We ran DFT-r2SCAN on Ta substituting for Si at the coincidence interface of Si-terminated CoSi2(111) with N-terminated WC-type TaN(0001) (most stable site, one solute atom per 0.86 nm², matched at 7:12 surface cells, rotated by 10.9°, TaN strained by -2.2% and -2.2%) (remark: an idealized interface, with no sites tried inside the TaN; a lower structure may exist; the clean interface may be only metastable) and found that its r_min(Ta–N) measured from the solute is 1.95 Å, its r_min(Ta–Co) measured from the solute is 2.42 Å, its Bader partial charge of the Ta impurity atom is 2.00 e and its Voronoi volume of the Ta solute is 11.4 Å3.